{"formula": "ordered Ga₀.₇₅Al₀.₂₅P₀.₅As₀.₅", "sg": "Pmm2", "case": "-1% uniaxial strain parallel to [001]", "xc": "PET-OMat-S (machine-learned potential)", "strain energy [meV atom⁻¹]": 0.520, "longitudinal stress in uniaxial tension (+) or compression (−) [GPa]": -0.753}
{"formula": "hexagonal zinc telluride", "sg": "P6₃mc", "xc": "PBE", "GH [GPa]": 22.11, "Young's modulus E in the Hill approximation [GPa]": 57.78, "elastic stiffness c11 [GPa]": 81.31, "elastic stiffness c12 [GPa]": 36.86, "elastic stiffness c13 [GPa]": 29.97, "expt.": "ZnTe (F-43m): shear modulus 23.5 GPa, Young's modulus 61.1 GPa"}
{"formula": "InAlNSb", "sg": "P3m1", "xc": "MS2", "remark": "doubtful: it includes the strain energy of another functional's geometry", "ΔEf [eV atom⁻¹]": -0.01}
{"formula": "NiZnGe₂", "sg": "P3̄m1", "xc": "PET-OMat-S (machine-learned potential)", "GH [GPa]": 31.49, "Young's modulus E in the Hill approximation [GPa]": 84.33, "elastic stiffness c11 [GPa]": 127.7, "elastic stiffness c12 [GPa]": 82.36, "elastic stiffness c13 [GPa]": 49.38, "elastic stiffness c33 [GPa]": 169.2}
{"formula": "marcasite-type nickel diantimonide", "case": "-1.6% equibiaxial strain in (010)", "xc": "PBEsol", "density of states within about 0.2 eV of the Fermi energy [states/eV per atom]": 0.409, "strain energy [meV atom⁻¹]": 6.813, "direction-averaged in-plane stress σip (positive for tension) [GPa]": -3.319}
{"formula": "Sr₂HfRuO₆", "sg": "I4/m", "xc": "WC", "density of states within about 0.2 eV of the Fermi energy [states/eV per atom]": 0.269, "DOS spin polarization near EF [%]": -93.70, "largest local spin magnetic moment μ_spin [μB]": 1.300}
{"formula": "InSbSe₂Te", "sg": "R3m", "xc": "optB88-vdW", "remark": "without LO-TO splitting", "maximum zone-center phonon frequency (no LO-TO splitting) [cm-1]": 180}
{"formula": "orthorhombic Ti₃Sn", "case": "+2% equibiaxial strain in (010)", "xc": "PBE", "density of states within about 0.2 eV of the Fermi energy [states/eV per atom]": 1.093, "strain energy [meV atom⁻¹]": 6.099, "direction-averaged in-plane stress σip (positive for tension) [GPa]": 1.468}